DFT results

Q: What does r²SCAN+U give for CaNiP2O7 in P-1 (remark: without LO-TO splitting)?
A: The highest-frequency Γ mode without LO–TO splitting is 1193 cm^-1.

Q: What does r²SCAN give for half-Heusler ThPtSn (remark: without LO-TO splitting)?
A: The highest-frequency Γ mode without LO–TO splitting is 142 cm^-1.

Task: estimate the r²SCAN+U result for MgMnTi$_{2}$O$_{6}$ in R3, No. 146 (remark: without LO-TO splitting).
Answer: highest-frequency Γ mode without LO–TO splitting 699 cm^-1

Task: estimate the r²SCAN result for EuIr$_{2}$P$_{2}$ in P3$_{2}$21, No. 154 (remark: without LO-TO splitting).
Answer: highest-frequency Γ mode without LO–TO splitting 505 cm^-1